Within rVV10, a sheet of HfPtS3Se (Pm) (1 layer) is found to have a ΔEf of -0.86 eV atom⁻¹. Within r2SCAN meta-GGA, ZrTi₂VN₄ (R3̄m) is found to have a ΔEf of -1.70 eV atom⁻¹. Within r2SCAN+rVV10, ZrMoTe4 (Cm) is found to have a ΔEf of -0.55 eV atom⁻¹. Within DFT (PBEsol), Sc₄SbAs₃O₁₂ (R3m) is found to have a ΔEf of -2.41 eV atom⁻¹. Within OFR2, Pb₂SnSe₃ (C2/m) (remark: doubtful: it includes the strain energy of another functional's geometry) is found to have a ΔEf of -0.56 eV atom⁻¹. Within HSE06 hybrid DFT, CaMgCu (P-62m) (remark: doubtful: it includes the strain energy of another functional's geometry) is found to have a ΔEf of -0.10 eV atom⁻¹. Within PET-OMat-S (machine-learned potential), Zn₄SeTeS₂ (Cm) is found to have a ΔEf of -0.66 eV atom⁻¹. Within DFT (PBEsol), ordered PdIn₀.₇₅Al₀.₂₅ (P4/mmm) is found to have a ΔEf of -0.62 eV atom⁻¹. Within r2SCAN meta-GGA, La2SiO5 (P21/c) is found to have a ΔEf of -3.61 eV atom⁻¹. Within MACE-MPA-0 (machine-learned potential), BaSr₃Sb₂O (I4mm) is found to have a ΔEf of -1.63 eV atom⁻¹. Within HSE06 hybrid DFT, InGaS₃ (P6₁) (remark: doubtful: it includes the strain energy of another functional's geometry) is found to have a ΔEf of -0.75 eV atom⁻¹. K₄Pt₂TeSe₃ (Cm) was studied in MS-PBEl, where its ΔEf equals -0.88 eV atom⁻¹.